DFT results

Si(100)-(2×1), with one H on each dimer atom, after replacing 1.7 H per nm² by F, reaction H(surface) + 1/2 F2(g) → F(surface) + 1/2 H2(g), 1.18 nm² cell by rev-vdW-DF2//r²SCAN+rVV10 (remark: r2SCAN+rVV10 missed its lab check on metals) → average ΔE of reaction over the coverage range from zero to the present coverage -3.69 eV
wurtzite AlN with Mg on 16.7% of the cation sites and Ti on 16.7% of the cation sites, stress-free, one quasi-random Al32Mg8Ti8N48 cell, uniform polarization reversal through the layered hexagonal structure by r²SCAN+rVV10 → mean displacement of the anion sublattice relative to the cation sublattice 1.133 Å, effective charge of an anion over its travel -3.01 e
hydroxylated anatase TiO2(001), with 4.7 terminal OH per nm², surface O atom (bonded to H and Ti, and to Ti of the adsorbate; 0.3 Å above the adsorbate-free surface's top heavy atom) beside the adsorbed product of the step O-H* + O-Ti(NMe2)3* → (O)2Ti(NMe2)2* + HNMe2 (earlier: Ti(NMe2)4 binds at O-H and loses NMe2 as HNMe2), coverage 0.78 per nm² by r²SCAN ΔSCF on r²SCAN+rVV10 geometries (remark: its lab check passed, but had no case like this; the real surface's full reconstruction is left out; the product may have lower forms) → O 1s XPS binding energy referred to the vacuum level of the surface before adsorption and calibrated to a single measured peak 537.38 eV, XPS chemical shift of O 1s from the substrate component 1.73 eV, initial-state O 1s chemical shift referenced to the substrate signal 0.45 eV, final-state contribution to the O 1s core-level shift relative to the substrate peak 1.28 eV
amorphous In2O3, O atom (bonded to 4 In at 2.10 to 2.31 Å), defect-free, quenched sample 3 by r2SCAN (remark: such values missed their lab check; a learned potential made the glass) → ¹⁷O quadrupole coupling C_Q (eQV_zz/h) 1.52 MHz, η (EFG) 0.58
amorphous phase of In-Ga-Zn-O with 1:1:2 cation stoichiometry, Zn atom (bonded to 4 O; 2.74 Å from the defect) at an O vacancy holding one H (charge -1; as H on metal; the missing O was bonded to 2 In and 2 Zn; nearest metals Zn at 1.6 Å, In at 1.9 Å, Zn at 2.3 Å, In at 2.8 Å and Zn at 3.5 Å) by LAK on r²SCAN geometries (remark: such values missed their lab check; a learned potential made the glass; metals trap two of the electrons, and in HSE06 such forms are almost never as stable as charge +1) → ⁶⁷Zn quadrupole coupling constant (C_Q) 19.9 MHz
unsupported (011) nanosheet comprising 8 cationic layers of orthorhombic Pca21-Hf0.5Zr0.5O2, polar axis along c, alternating Hf and Zr planes, 1 H2O adsorbed per 37 Å² surface cell on each side by r²SCAN+rVV10 (remark: this method missed its lab check; includes the effect of the field from its faces' net charge; it may have no barrier to the lower form; rough, as the bare film leaves this phase; only metastable) → E_ads per H2O on the clean slab (negative if exothermic) -1.226 eV
SiOCH model surface of methylated a-SiO2 (2.8 Si-CH3/nm², 1.4 OH/nm²), dicarbonyl(cyclopentadienyl)(ethyl)ruthenium adsorbed on a full inhibitor layer of acetic acid (bound by AcOH + OH* → C2H3O2* + H2O; 0.7 per nm²), 1.45 nm² periodic slab, gas held at 10 Pa by transition-state theory on HSE06-D3(BJ)//r²SCAN+rVV10 (remark: not checked against measurements; one patch of a glass that a learned potential made; the slab may have a lower form; with estimated vibrations) → log10 of the equilibrium site occupancy (fraction of sites) by the intact molecule at 250 °C, neglecting reactions -8.4
ruthenium metal (Ru) (P6_3/mmc), jump of one solute Mn atom into a neighboring Ru vacancy, 2.7 Å hop along (1, 1, 0) in fractional coordinates by r²SCAN + a wind-force scattering model (remark: this method missed its lab check; the calculated sign isn't robust; its sign is often wrong in transition metals) → electromigration wind-force coefficient K, Z*_wind × ρ, with j parallel to the jump vector (negative = force in the direction of electron flow) 20 micro-ohm cm